Calculated properties

Task: estimate the r²SCAN result for Al1 Zn1 [Pmma] (remark: doubtful: it includes the strain energy of another functional's geometry).
Answer: energy of mixing from Al and Zn in the P63/mmc structure 80.53 meV/atom

Q: What does r²SCAN give for Al3 Zn1 [P63/mmc] (remark: doubtful: it includes the strain energy of another functional's geometry)?
A: The energy of mixing from Al and Zn in the P63/mmc structure is 58.51 meV/atom.